Nb2C (Pnma), Ge substituting for C, 1 in 8 by r2SCAN meta-GGA -> DOS near E$_{F}$ (about ±0.4 eV) 0.446 states/eV per atom
TaNb7AsP7 (P2), neutral Nb vacancy (site 1 of 5), 32-atom cell by r2SCAN meta-GGA -> DOS near E$_{F}$ (about ±0.4 eV) 0.385 states/eV per atom
orthorhombic Fe1 In12 Os3 (#38) by AM05 (remark: doubtful: the gap is so narrow that the bands may be inverted) -> hole effective mass m$_{h}$* harmonically averaged over directions 0.557 m₀
Th2S3-type titanium sesquioxide (#62), Hf at the Ti position (site 2 of 2), 6.25% Hf by GW (G0W0 from r²SCAN) (remark: doubtful) -> calculated maximum bandgap in the neighbourhood of the Fermi energy 0.605 eV, calculated energy separation between the highest filled and lowest empty states 0.605 eV; vs experiment: undoped Ti2O3 (corundum, R-3c): band gap = 0.2 eV (approximate, semiconducting phase below 390 K)
tetragonal Ag1 B2 Cu1 F10 (#75) by HSEsol -> max. atomic spin moment m$_{s}$ 0.884 Bohr magnetons
tetragonal BiOBr (P4/nmm), sheet, 3 layers by HSE06+D3 -> IP 7.83 eV; vs experiment: BiOBr (P4/nmm): ionisation energy = 5.94 eV (as-prepared powder, UPS)
Fe3Co3Pt2Ni2 (Pm) by r2SCAN meta-GGA -> DOS near E$_{F}$ (about ±0.4 eV) 0.643 states/eV per atom, spin polarization near the Fermi level -60.47 %, max. atomic spin moment m$_{s}$ 3.017 Bohr magnetons
tetragonal In1 La12 Y3 (#123) by r2SCAN meta-GGA -> a-axis length 5.176 Å, lattice constant c 21.08 Å
(001) tetragonal Ag1 Zr4 surface (#139), 10.6 Å film by GGA-PBEsol -> WF 4.03 eV
rhombohedral Cu3 F1 S3 Te1 (#160), Se at the Te position, 1 in 4 by GGA-PBEsol -> ΔE$_{sub}$ 0.19 eV
monoclinic Al1 In1 P1 Sb1 (#11) by r2SCAN meta-GGA -> DOS near E$_{F}$ (about ±0.2 eV) 0.290 states/eV per atom
monoclinic Cd1 S8 Zn7 (#6), As at the S position (site 6 of 8), 1 in 16 by r2SCAN meta-GGA -> a-axis length 6.634 Å, b-axis length 3.856 Å, lattice constant c 12.77 Å, average distance from the dopant site to its 4 nearest neighbors 2.434 Å, change in average atomic volume 0.718 %
CsAgCdTe2 (I-4m2), (100) surface, 6.8 Å film by PET-OMAD-S (machine-learned potential) -> surface energy γ 0.34 J m-2
rhombohedral Al1 Li1 O6 Pb2 (#146), neutral vacant Pb site (site 1 of 2), 40-atom cell by r2SCAN meta-GGA -> calculated maximum bandgap in the neighbourhood of the Fermi energy 1.125 eV, calculated energy separation between the highest filled and lowest empty states 0.000 eV
(010) monoclinic Fe1 Li1 O6 Pb2 surface (#15), 7.9 Å film by HSE06 hybrid DFT (remark: not the ground state) -> net magnetization 0.30 Bohr magnetons per atom
SrPdSb (I41md), neutral Sb vacancy, 30-atom cell, from the pure elements by SG4 (remark: doubtful: it includes the strain energy of another functional's geometry) -> energy of formation 2.96 eV